Computed values

Formula & Space group & Functional & Remark & Energy of mixing from GeSSe and SiSSe in the Cc structure [meV/atom] \\
\hline
Ge1 S2 Se2 Si1 & P1 & PBEsol+D3(BJ) & doubtful: it includes the strain energy of another functional's geometry & -4.536 \\